We ran HSE06 ΔSCF on r2SCAN+rVV10 geometries on a C atom (bonded to 2 H, C and Al; C-C 1.54 Å, C-Al 1.98 Å) of intact adsorbed Al(iBu)3 on α-cristobalite SiO₂(101) surface with 4.9 single silanol groups per nm² (coverage 0.61 per nm²) (remark: not checked against measurements) and found that its core-level C 1s binding-energy shift (relative to C bonded to 2 H, C and Al in gaseous Al(iBu)3) is -0.94 eV.